First-principles data

r²SCAN run on ZrAu2Zn (space group #225) finished: ρ = 12.86 g/cm3, nearest-neighbor distance averaged over all atoms = 2.848 Å, a-axis length = 6.577 Å, average nearest-neighbor distance at the 8-coordinate Au site = 2.848 Å
r²SCAN run on CaAg2Sn (space group #123) finished: ρ = 7.007 g/cm3, nearest-neighbor distance averaged over all atoms = 3.114 Å, a-axis length = 4.595 Å, c-axis lattice parameter = 4.204 Å, average nearest-neighbor distance at the 8-coordinate Ag site = 3.114 Å
r²SCAN run on Sr2PtZn (space group #123) finished: ρ = 6.778 g/cm3, nearest-neighbor distance averaged over all atoms = 3.225 Å, a-axis length = 3.782 Å, c-axis lattice parameter = 7.463 Å, shortest Pt nearest-neighbor distance = 3.188 Å
r²SCAN run on hafnium germanate (HfGeO4) (space group #141) finished: ρ = 7.570 g/cm3, nearest-neighbor distance averaged over all atoms = 1.804 Å, a-axis length = 6.647 Å, c-axis lattice parameter = 6.258 Å, mean Ge–neighbor distance (4 nearest neighbors) = 1.745 Å
r²SCAN run on Ga3BN3As (space group #156) finished: ρ = 5.414 g/cm3, nearest-neighbor distance averaged over all atoms = 1.887 Å, a-axis length = 2.955 Å, c-axis lattice parameter = 13.66 Å, average nearest-neighbor distance at the 3-coordinate B site = 1.773 Å
HSE run on BaPbW2O8 (space group #119) finished: ρ = 6.295 g/cm3, nearest-neighbor distance averaged over all atoms = 1.919 Å, a-axis length = 7.920 Å, c-axis lattice parameter = 7.067 Å, average nearest-neighbor distance at the 8-coordinate Pb site = 2.721 Å
r²SCAN run on Al4NP3 (space group Cm) finished: ρ = 2.545 g/cm3, nearest-neighbor distance averaged over all atoms = 2.138 Å, a-axis length = 12.20 Å, b = 3.675 Å, c-axis lattice parameter = 6.365 Å, conventional unit-cell parameter β = 100.7 °
GGA-PBEsol run on YScTa (space group #107) finished: ρ = 7.514 g/cm3, nearest-neighbor distance averaged over all atoms = 3.019 Å, a-axis length = 3.083 Å, c-axis lattice parameter = 14.63 Å, average nearest-neighbor distance at the 12-coordinate Ta site = 3.084 Å
r²SCAN run on La4SnSeS2 (space group I-4m2) finished: ρ = 5.850 g/cm3, nearest-neighbor distance averaged over all atoms = 3.003 Å, a-axis length = 6.155 Å, c-axis lattice parameter = 12.25 Å, mean Se–neighbor distance (6 nearest neighbors) = 3.095 Å, mean S–neighbor distance (6 nearest neighbors) = 3.045 Å
r²SCAN run on SnHfO3 (space group R3m) finished: ρ = 8.062 g/cm3, nearest-neighbor distance averaged over all atoms = 2.057 Å, a-axis length = 5.847 Å, c-axis lattice parameter = 7.204 Å, average nearest-neighbor distance at the 3-coordinate Sn site = 2.228 Å
r²SCAN run on Ni3S2 (space group R32) finished: ρ = 6.075 g/cm3, nearest-neighbor distance averaged over all atoms = 2.237 Å, a-axis length = 5.676 Å, c-axis lattice parameter = 7.058 Å, average nearest-neighbor distance at the 8-coordinate Ni site = 2.369 Å [experiment: density 5.87 g/cm³ (heazlewoodite, calculated from X-ray cell), a = 5.746, c = 7.134 Å (heazelwoodite, rhombohedral)]
GGA-PBEsol run on LuSc2N (space group #166) finished: ρ = 6.313 g/cm3, nearest-neighbor distance averaged over all atoms = 2.462 Å, a-axis length = 3.209 Å, c-axis lattice parameter = 24.68 Å, average nearest-neighbor distance at the 12-coordinate Lu site = 3.326 Å
HSE run on MgCd3SeTeS2 (space group #38) finished: ρ = 4.683 g/cm3, nearest-neighbor distance averaged over all atoms = 2.568 Å, a-axis length = 4.310 Å, b = 8.585 Å, c-axis lattice parameter = 12.12 Å, mean Te–neighbor distance (4 nearest neighbors) = 2.760 Å
r²SCAN run on BaCu2P4 (space group #139) finished: ρ = 4.861 g/cm3, nearest-neighbor distance averaged over all atoms = 2.423 Å, a-axis length = 6.620 Å, c-axis lattice parameter = 6.054 Å, average nearest-neighbor distance at the 4-coordinate Cu site = 2.297 Å
r²SCAN run on HfAgPtZn (space group #119) finished: ρ = 13.58 g/cm3, nearest-neighbor distance averaged over all atoms = 2.790 Å, a-axis length = 4.556 Å, c-axis lattice parameter = 6.442 Å, average nearest-neighbor distance at the 12-coordinate Ag site = 2.934 Å
r²SCAN run on Ca3SSe2 (space group #164) finished: ρ = 3.407 g/cm3, nearest-neighbor distance averaged over all atoms = 2.921 Å, a-axis length = 4.145 Å, c-axis lattice parameter = 10.16 Å, average nearest-neighbor distance at the 6-coordinate Ca site = 2.932 Å